Computed values

Zr2Ni2Sn (P42/mnm) was studied in DFT (r2SCAN), where its average Zr Bader charge equals 1.49 e, its average Ni Bader charge equals -1.18 e and its average Sn Bader charge equals -0.62 e.

Within r2SCAN+rVV10, monoclinic PaLa2Na2Se6 (C2/m) is found to have a cell volume per atom of 29.8 A^3/atom.

rhombohedral NiCa2Si (R3m) was studied in r2SCAN+rVV10, where its average Ca Bader charge equals 1.01 e, its average Ni Bader charge equals -1.11 e and its average Si Bader charge equals -0.92 e.

Within DFT (r2SCAN), NaAgZnF4 (Imma) is found to have a NN Zn–F separation of 1.97 angstrom, a NN Na–F separation of 2.26 angstrom and a NN Ag–F separation of 2.31 angstrom.

orthorhombic CaLaO4B (Pnma) was studied in DFT (r2SCAN), where its electron effective mass equals 0.65 m0.

Within DFT (r2SCAN), orthorhombic NpO2Cl2 (Pnma) is found to have a b-axis hole effective mass of 48 m0.

SrMn2P4 (I4/mmm) was studied in DFT (r2SCAN), where its Drude plasma energy ħΩ_p equals 1.33 eV, its RMS Fermi velocity equals 1.86 ×10⁵ m/s, its electrical resistivity times electron MFP equals 57.5 ×10⁻¹⁶ Ω m², its minimum plasma frequency equals 0.97 eV, its Drude plasma energy (maximum over directions) equals 1.47 eV and its ρλ along the most favorable axis equals 48.8 ×10⁻¹⁶ Ω m².

Within DFT (r2SCAN), tetragonal AlGa3Au4La2 (P-4m2) is found to have an average La Bader charge of 1.64 e, an average Au Bader charge of -1.44 e, an average Ga Bader charge of 0.30 e and an average Al Bader charge of 1.59 e.

Within DFT (r2SCAN), orthorhombic PdK2S2 (Immm) is found to have an effective electron mass in the a direction of 0.42 m0, an electron effective mass along b of 0.67 m0 and an effective electron mass in the c direction of 31 m0.

Within DFT (r2SCAN), tetragonal ordered Mg2.5Zn0.5In (I4/mmm) is found to have a reflectance at 450 nm of 87 %, a reflectance at 550 nm of 88 %, a reflectance at 633 nm of 88 % and a reflectance at 650 nm of 88 %.

monoclinic U2CeK3Se6 (C2/m) was studied in r2SCAN+rVV10, where its depth of the opposite-spin VBM below the overall VBM equals 2.19 eV and its opposite-spin conduction band edge above the CBM equals 0.39 eV.

monoclinic VHfAgO5 (C2/c) was studied in r2SCAN shifted to the HSE06 gap, where its optical absorption edge at 1 μm⁻¹ (direct transitions only) equals 3.70 eV, its computed absorption onset energy minus bandgap equals 0.23 eV, its optical absorption edge at 10 μm⁻¹ (direct transitions only) equals 3.80 eV, its direct absorption coefficient at 589 nm equals 0.00 per μm and its η_max of an ideal 0.5 μm thick solar cell (direct transitions only) equals 0.6 %.

monoclinic Cu2RbCsSe2 (P21/m) was studied in r2SCAN + spin-orbit coupling, where its SOC-induced valence-band spin splitting equals 0.00 meV, its valence-band spin-splitting strength α_v equals 0.00 eV Å, its conduction band spin-splitting energy equals 0.00 meV and its CB spin-splitting coefficient α equals 0.00 eV Å.

Within DFT (r2SCAN), monoclinic BiRb3F7 (Cm) is found to have an average Rb Bader charge of 0.92 e, an average Bi Bader charge of 2.53 e and an average F Bader charge of -0.75 e.

Within r2SCAN+rVV10, orthorhombic Ba3GeSe5 (Pnma) is found to have a main component V_zz of the EFG tensor at Ge of 0.80 ×10²¹ V/m², a (V_xx − V_yy)/V_zz at the Ge site of 0.29, a modulus of the germanium nuclear quadrupole coupling e²Qq/h of 3.77 MHz and a highest Ge NQR frequency of 0.624 MHz.

orthorhombic AuSc2S (Cmcm) was studied in DFT (r2SCAN), where its average Bader volume of Sc equals 11.1 Å3, its average Bader volume of Au equals 28.6 Å3 and its average Bader volume of S equals 25.9 Å3.

orthorhombic Mn2CaSrO6 (Pmc21) was studied in r2SCAN+U, where its electron effective mass equals 0.52 m0.

Within DFT (r2SCAN), monoclinic AlPt3RbO8 (Cm) is found to have an energy separation between the two highest valence bands of 0.17 eV.

orthorhombic Fe5Ge3O12 (Fdd2) was studied in r2SCAN+U, where its electron occupation of the 2p subshell per oxygen atom equals 5.1 and its normalized first moment of the occupied O 2p projected density of states about the VBM equals -4.49 eV.

RbSrVSe4 (P21/m) was studied in r2SCAN+rVV10, where its energy separation between the two highest valence bands equals 0.08 eV.

Within DFT (r2SCAN), monoclinic Al2Mg3Ba (C2/m) is found to have a Drude plasma energy ħΩ_p of 3.32 eV, an RMS Fermi velocity of 4.94 ×10⁵ m/s, an electrical resistivity times electron MFP of 24.0 ×10⁻¹⁶ Ω m², a minimum plasma frequency of 2.43 eV, a Drude plasma energy (maximum over directions) of 3.95 eV and a ρλ along the most favorable axis of 17.7 ×10⁻¹⁶ Ω m².

NaSr2UF8 (I4/mmm) was studied in r2SCAN+U, where its hull distance equals 17 meV per atom and its crystal density equals 5.19 g cm⁻³.

rhombohedral RhCo3Ti4 (R-3m) was studied in DFT (r2SCAN), where its Drude plasma energy ħΩ_p equals 3.64 eV, its RMS Fermi velocity equals 3.22 ×10⁵ m/s, its electrical resistivity times electron MFP equals 13.2 ×10⁻¹⁶ Ω m², its minimum plasma frequency equals 3.58 eV, its Drude plasma energy (maximum over directions) equals 3.76 eV and its ρλ along the most favorable axis equals 12.4 ×10⁻¹⁶ Ω m².

monoclinic C10H12I4N2Pb (P21/c) was studied in r2SCAN shifted to the HSE06 gap + spin-orbit coupling, where its refractive index at 589 nm in a direction 24° from the a axis equals 2.45, its n_b(589 nm) equals 2.51 and its refractive index at 589 nm at 24° to the c axis equals 2.51.